{"formula": "monoclinic AuGaSTe", "sg": "Cc", "xc": "WC", "harmonic mean of the directional hole effective masses [m_0]": 0.639}